Compound & Symmetry & System & Functional & Remark & Result \\
\hline
amorphous In-Ga-Zn oxide (In:Ga:Zn = 1:1:2) & - & O atom (neighbours Ga at 1.81 Å (which has 4 O), In at 2.04 Å (5 O), In at 2.17 Å (6 O)), defect-free, quenched sample 4, rearranged to a lower form, 1 eV broadening, energy scale calibrated to ZnO's measured peak & r2SCAN with half a core hole & not checked against measurements; a learned potential made the glass & peak cross-section of the O K-edge absorption (1st of 2 peaks) 0.90 Mb; peak cross-section of the O K-edge absorption (2nd of 2 peaks) 1.06 Mb \\
monoclinic HfO$_{2}$ & P2$_{1}$/c & Te substituting for O (TeO), charge 0, on the O site with 3 Hf at 2.04 to 2.14 Å, atom: Hf with 6 O at 2.02 to 2.38 Å and 1 Te at 2.58 Å, 2.6 Å from the defect & r2SCAN ΔSCF & such values missed their lab check, which had only other elements; the frozen core may make Hf's shifts 10 to 20% too large & core-level Hf 4f binding-energy shift (relative to the perfect crystal) -0.51 eV; initial-state part of the Hf 4f shift (relative to the perfect crystal) -0.18 eV; final-state (screening) part of the Hf 4f shift (relative to the perfect crystal) -0.33 eV \\
wurtzite CoO(0001) with 5.7 bridging OH per nm² (a model of cobalt's native oxide) & - & reaction Ru(EtCp)2 → C14H17Ru* + H* (by C-H scission; Ru(EtCp)2 = bis(ethylcyclopentadienyl)ruthenium) at a full inhibitor layer of butanethiol (bound by BuSH + OH* → C4H9S* + H2O; 5.7 per nm²), 1.40 nm² cell & optB88-vdW//r2SCAN+rVV10 & not checked against measurements; from a constrained structure, not a true saddle; this method nearly closes the oxide's gap & transition-state energy (relative to the separated reactants) 6.09 eV; activation barrier (from the adsorbed state) 6.78 eV; shift of the transition-state energy by the inhibitor (inhibited less uninhibited surface, each at its best site) 6.11 eV \\
α-cristobalite SiO2(101) with 4.9 single silanols per nm² & - & band of the rock of CH3 bonded to C (mixed with the C-C stretch of CH3 bonded to C; the 3rd highest in wavenumber of 4 such; 6 modes per cell) at the reacting site after the step O-H* + Mo(NtBu)2(NMe2)2 → O-Mo(NtBu)2(NMe2)* + HNMe2, 1.6 nm² cell & r2SCAN+rVV10 & such values missed their lab check in r2SCAN+rVV10; the product may have lower forms & harmonic wavenumber (intensity-weighted mean) 931 cm-1; harmonic wavenumber with D in place of H 738 cm-1 \\
single gas-phase pair of neutral He and Be atoms & - & most stable electronic state found within the spin-unrestricted approach & scalar-relativistic MP2 & unlike r2SCAN's & net number of unpaired spins (0.125 Å apart) 0.00; net number of unpaired spins (0.6 Å apart) 0.00; net number of unpaired spins (0.7 Å apart) 0.00; net number of unpaired spins (0.8 Å apart) 0.00; net number of unpaired spins (0.9 Å apart) 0.00 \\
reaction [In(H$_{2}$O)$_{6}$]³⁺ + C$_{3}$H$_{3}$NS ⇌ [In(C$_{3}$H$_{3}$NS)(H$_{2}$O)$_{5}$]³⁺ + H$_{2}$O in aqueous solution & - & ligand, in any protonation state: thiazole & PBE0-D3(BJ)/SMD//B3LYP-D4 with 12 explicit outer waters & the same calculation in ωB97M-V/SMD missed its lab check; the method's mean absolute error on like measurements is 2.2 log units & log10 of the binding constant at 25 °C 2.4 \\
antipolar orthorhombic (Pbca) HfO2 with Si on 6.25% of the cation sites & - & clamped to the polar phase's (001) plane at +3% biaxial strain, in its own lowest orientation, one quasi-random Hf30Si2O64 cell & r²SCAN & not checked against measurements & energy relative to the monoclinic film 143.5 meV per formula unit \\
amorphous mixed oxide of indium, gallium and zinc in the atomic proportions 1:2:1 & - & O atom (bonded to 1 In and 2 Zn at 1.90 to 2.05 Å), no defects, quench #1 & HSE06 on r2SCAN geometries & such values missed their lab check; a learned potential made the glass & quadrupole coupling C_Q of ¹⁷O 4.11 MHz \\
reaction Rh(C2H4)2Cp(g) + AlI3(g) + 1/2 H2(g) → RhAl(s) + CpH(g) + 2 C2H4(g) + 3/2 I2(g) & - & - & optB88-vdW//rev-vdW-DF2 & this method missed its lab check, putting depositions too far uphill & electronic reaction energy 0.98 eV; reaction free energy with each gas at 1 bar (200 °C) -0.43 eV; reaction free energy with each gas at 1 bar (300 °C) -0.71 eV; reaction free energy with each gas at 1 bar (400 °C) -0.99 eV \\
gallium nitride (GaN) & P6$_{3}$mc & Y_Ga at the (0001) I2 stacking fault, in the q = 0 charge state & HSE06 on r2SCAN geometries & not checked against measurements & segregation energy (on the site nearest the fault plane, negative if bound) 0.148 eV; segregation energy (on the lowest site near the fault, negative if bound) 0.013 eV \\
amorphous oxide of Ga and Zn in the atomic ratio 1:1 & - & O atom (bonded to 1 Ga and 3 Zn; 2.93 Å from the defect) at an O vacancy (charge 0; the missing O was bonded to 2 Ga and 2 Zn; nearest metals Ga at 1.4 Å, Ga at 1.6 Å, Zn at 2.3 Å, Zn at 2.8 Å and Zn at 2.9 Å) & r²SCAN & such values missed their lab check; a learned potential made the glass & quadrupole coupling C_Q of ¹⁷O -2.03 MHz; field-gradient asymmetry η 0.41 \\
gaseous RuMe⁻ & - & triplet, anion of: methylruthenium & ωB97M-V//ωB97X-D3(BJ) & spin-contaminated & electronic energy of the quintet relative to the triplet 0.34 eV \\
hydroxylated MgO(111), with 13.1 bridging OH per nm² & - & band of the antisymmetric Si-C stretch of CH3 bonded to Si (mixed with the rock of CH3 bonded to Si; one mode per cell) at the reacting site after the step O-H* + SiMe3(NMe2) → O-SiMe3* + HNMe2, 0.9 nm² cell & r2SCAN+rVV10 & not checked against measurements; the product may have lower forms & infrared intensity (per cell, field normal to the surface) 0.0 km/mol \\
the gas-phase oxidative addition RhCp(CO) + HCl → RhHCpCl(CO) & - & - & ωB97M-V//ωB97X-D3(BJ) & this method missed its lab check on transition metals' reaction enthalpies & reaction enthalpy at 298 K -154.8 kJ/mol; Gibbs energy of reaction at 100 °C and 1 bar -98.7 kJ/mol; Gibbs energy of reaction at 200 °C and 1 bar -83.4 kJ/mol; Gibbs energy of reaction at 300 °C and 1 bar -68.0 kJ/mol; Gibbs energy of reaction at 400 °C and 1 bar -52.7 kJ/mol \\
wet-etch reaction in which aqueous F⁻ breaks the Ge-H bond of a Ge(SiH$_{3}$)$_{2}$F-H cluster modeling SiGe & - & 3 extra explicit H2O, [etchant] = 1 M, associative pathway & ωB97M-V/SMD//B3LYP-D4 & this method missed its lab check & electronic energy of the reactant complex relative to the separated reactants -37.2 kJ/mol; electronic energy of the first transition state relative to the separated reactants (Ge-O forms and 2 H transfers) 6.8 kJ/mol; electronic energy of the intermediate relative to the separated reactants (adduct) -20.0 kJ/mol; electronic energy of the second transition state relative to the separated reactants (Ge-F forms, Ge-H breaks and 2 H transfers) 100.4 kJ/mol; electronic energy of the product complex relative to the separated reactants -46.8 kJ/mol \\
clean RuAl(110) surface & - & surface Ru atom (bonded to 6 Al and 4 Ru, and to O of the adsorbate; level with the adsorbate-free surface's top heavy atom; one of 4 alike) beside reacted H2O2 (split into 2 × OH (on Al and Ru)), adsorption density 1.00 nm⁻² & RPBE ΔSCF on r2SCAN+rVV10 geometries & its lab check passed, but had no case like this; other products may be lower & core-level Ru 3d5/2 binding-energy shift (relative to the substrate's own line) -0.03 eV \\
amorphous oxide of In and Zn in the atomic ratio 1:3 & - & interstitial H (charge 0; as H on metal; nearest metals Zn at 1.7 Å, Zn at 1.9 Å, In at 2.1 Å, In at 2.7 Å and Zn at 3.1 Å) & HSE06 on r2SCAN geometries & not checked against measurements; a learned potential made the glass; the structure isn't a minimum in HSE06; this form is never the stable one in HSE06 & standard deviation of the whole ESR pattern from In, Ga and H hyperfine splittings 23.1 mT; standard deviation of the whole ESR pattern from In, Ga and H hyperfine splittings (without the nucleus that adds most) 16.0 mT; participation ratio of the spin (as a share of a cell of about 150 atoms) 0.050 \\
Si(100)-(2×1) with two H per dimer, one on each dimer atom & - & reaction Si-H* + SiCl4 → Si-SiCl3* + HCl, simulation cell cross-section 1.18 nm² & r2SCAN+rVV10 & other bonds change too & length of the new Si-Si bond in the product 2.32 Å \\
single gas-phase pair of neutral He and B atoms & - & lowest state found, V(r)/(Z_1Z_2e²/4πε_0r) & scalar-relativistic r2SCAN & not checked against measurements & screening function (0.05 Å apart) 0.772; screening function (0.07 Å apart) 0.703; screening function (0.1 Å apart) 0.619; screening function (0.125 Å apart) 0.564; screening function (0.15 Å apart) 0.518; screening function (0.2 Å apart) 0.441 \\
organosilicate glass (SiCOH) with 25% of the bridging O atoms replaced by CH$_{2}$ (Si$_{32}$C$_{16}$O$_{48}$H$_{32}$ supercell) & - & reaction Si-O + HBr → Si-Br + H-O of one molecule with one Si-O bond, a single 1.62 Å bond, picked for its low product energy, between the attacked Si (bound to 4 O) and the leaving O (bound to 2 Si, bond angle 131°) & r2SCAN+rVV10 & barely checked against measurements; the glass is a bond-switching model; probably about 0.2 eV too low, to judge by coupled cluster on molecules; the highest of 2 saddles & transition-state energy (relative to the free gas and the empty glass) 1.46 eV; activation barrier (from the molecule's lowest state beside the bond) 1.92 eV \\
Si$_{2}$Cl$_{6}$(a) → 2 SiCl$_{3}$(a) step on a tetragonal MoSi$_{2}$(112) slab with Si termination & - & - & r2SCAN+rVV10//rev-vdW-DF2 & not checked against measurements & reaction energy (each species adsorbed separately) -1.85 eV \\
SiF$_{2}$CH$_{3}$_ads → CH$_{3}$_ads + SiF$_{2}$_ads step on the Ru/Si-terminated surface of CsCl-type RuSi(110) & - & - & rev-vdW-DF2 & - & C-Si distance in the transition state (breaking bond) 2.87 Å; magnitude of the transition state's imaginary frequency (rigid slab) 39 cm-1; net Bader charge on the adsorbate in the transition state 0.04 e; zero-point correction to the forward barrier -0.03 eV \\
TiBr$_{4}$(g) + 4 SiH$_{2}$Cl$_{2}$(g) → TiSi$_{2}$(s) + 2 SiBr$_{2}$(g) + 8 HCl(g) & - & - & CCSD(T) with measured sublimation enthalpies and rev-vdW-DF2's formation energy of the solid & - & reaction enthalpy at 298 K 8.37 eV \\
gaseous BiH2 & - & - & ωB97M-V//PBE0-D3(BJ) & - & ground-state spin multiplicity 2 \\